Simulation summary

wz-GaN with a cation-site Sc concentration of 16.7%, (0001) film at 0% biaxial strain, one quasi-random Ga40Sc8N48 cell, lowest unconstrained path found for polarization reversal in 48 formula units by r2SCAN+rVV10 → volume per cation site at the transition state 23.94 Å3, transition-state c/a ratio 1.633, calculated VBM–CBM gap (at the transition state) 2.44 eV
monoclinic (P21/c) Hf0.5Zr0.5O2 with Al on 6.25% of the cation sites and compensating vacancies on 1.56% of the O sites, clamped to the polar phase's (001) plane at +2% biaxial strain, in its own lowest orientation, one quasi-random Hf15Zr15Al2O63 cell by r2SCAN+rVV10 → unit-cell volume per cation site 34.55 Å3, mean biaxial stress (tension positive) 0.5 GPa
wz-ZnO with a cation-site Mg concentration of 66.7%, stress-free, one quasi-random Mg32Zn16O48 cell by r2SCAN+rVV10 → unit-cell volume per cation site 23.44 Å3, c/a axial ratio 1.566, internal parameter u averaged over the cell 0.3881
antipolar orthorhombic (Pbca) HfO2 with B on 6.25% of the cation sites and compensating vacancies on 1.56% of the O sites, stress-free, one quasi-random Hf30B2O63 cell by r2SCAN+rVV10 → unit-cell volume per cation site 32.86 Å3
Gd-doped, O-deficient tetragonal HfO$_{2}$ (P42/nmc) with Gd on 6.25% of cation sites and compensating vacancies on 1.56% of O sites, clamped to the polar phase's (111) plane at -2% biaxial strain, in its own lowest orientation, one quasi-random Hf30Gd2O63 cell by r2SCAN+rVV10 (remark: the tetragonal cell is distorted, and is tetragonal only on average) → unit-cell volume per cation site 33.58 Å3, mean biaxial stress (tension positive) -1.7 GPa
polar orthorhombic (Pca21) HfO2 with Mg on 3.12% of the cation sites and compensating vacancies on 1.56% of the O sites, (001) film at +1% biaxial strain, one quasi-random Hf31MgO63 cell, uniform polarization reversal with oxygen crossing the cation planes, through Pbcm by r2SCAN+rVV10 → volume per cation site at the transition state 32.70 Å3, calculated VBM–CBM gap (at the transition state) 3.85 eV
polar orthorhombic (Pca21) ZrO2 with Si on 6.25% of the cation sites, with the dopants filling adjacent cation planes in turn, normal to the polar phase's b axis, stress-free, Zr30Si2O64 cell by r2SCAN+rVV10 → unit-cell volume per cation site 33.76 Å3, ⟨δ$_{polar}$⟩ of the anions from fluorite sites 0.218 angstrom
wz-AlN with a cation-site Lu concentration of 33.3%, (0001) film at +2% biaxial strain, one quasi-random Al32Lu16N48 cell, uniform polarization reversal through the layered hexagonal structure by r2SCAN+rVV10 → volume per cation site at the transition state 22.63 Å3, transition-state c/a ratio 1.356, calculated VBM–CBM gap (at the transition state) 1.77 eV
polar orthorhombic (Pca21) ZrO$_{2}$ with Gd on 6.25% of the cation sites and Nb on 6.25% of the cation sites, stress-free, one quasi-random Zr28Gd2Nb2O64 cell, uniform polarization reversal with the polar and spacer layers swapping roles by r2SCAN+rVV10 (remark: 4f levels left out) → volume per cation site at the transition state 34.31 Å3, calculated VBM–CBM gap (at the transition state) 3.63 eV
Y-doped polar orthorhombic Hf$_{0.5}$Zr$_{0.5}$O$_{2}$ (Pca2₁) with Y on 6.25% of cation sites and charge-compensating vacancies on 1.56% of O sites, (111) film at +3% biaxial strain, one quasi-random Hf15Zr15Y2O63 cell, lowest unconstrained path found for polarization reversal in 32 formula units by r2SCAN+rVV10 → volume per cation site at the transition state 34.70 Å3, calculated VBM–CBM gap (at the transition state) 4.07 eV
Gd-doped polar orthorhombic ZrO$_{2}$ (Pca2₁) with Gd on 6.25% of cation sites and charge-compensating vacancies on 1.56% of O sites, (001) film at 0% biaxial strain, one quasi-random Zr30Gd2O63 cell, uniform polarization reversal through the tetragonal structure by r2SCAN+rVV10 (remark: 4f levels left out) → volume per cation site at the transition state 34.43 Å3, calculated VBM–CBM gap (at the transition state) 4.20 eV
HfO$_{2}$ (Pbcn, SG 60) with beryllium at 6.25% of cation sites, charge neutrality being kept by oxygen vacancies at 3.12% of oxygen sites, stress-free, one quasi-random Hf30Be2O62 cell by r2SCAN+rVV10 → unit-cell volume per cation site 35.92 Å3
wurtzite AlN, (0001) film at -2% biaxial strain, lowest unconstrained path found for polarization reversal in 48 formula units by r2SCAN+rVV10 → volume per cation site at the transition state 20.52 Å3, transition-state c/a ratio 1.684, calculated VBM–CBM gap (at the transition state) 4.71 eV
Ga-doped polar orthorhombic Hf$_{0.5}$Zr$_{0.5}$O$_{2}$ (Pca2₁) with Ga on 6.25% of cation sites and charge-compensating vacancies on 1.56% of O sites, (111) film at -1% biaxial strain, one quasi-random Hf15Zr15Ga2O63 cell, uniform polarization reversal with the polar and spacer layers swapping roles by r2SCAN+rVV10 → volume per cation site at the transition state 33.45 Å3, calculated VBM–CBM gap (at the transition state) 4.09 eV
aluminum and vanadium co-doped tetragonal-phase HfO$_{2}$ (P42/nmc), at 3.12% and 3.12% of cation sites, respectively, stress-free, one quasi-random Hf30AlVO64 cell by r2SCAN+rVV10 (remark: the tetragonal cell is distorted, and is tetragonal only on average) → unit-cell volume per cation site 32.93 Å3
wz-AlN with a cation-site Ga concentration of 33.3%, stress-free, one quasi-random Al32Ga16N48 cell, uniform polarization reversal through the layered hexagonal structure by r2SCAN+rVV10 → volume per cation site at the transition state 20.28 Å3, transition-state c/a ratio 1.310, calculated VBM–CBM gap (at the transition state) 3.14 eV